Computed values

At the r2SCAN-L level, ordered Mg<sub>0.5</sub>Hg<sub>0.5</sub>Se [Pmn2<sub>1</sub>] shows a computed VBM–CBM gap of 0.81 eV.
According to HSE06, Li<sub>2</sub>CdGeS<sub>3</sub>Se [Cm] has a lowest Γ-point phonon frequency excluding acoustic modes (imaginary reported as negative) of 71.46 cm⁻¹.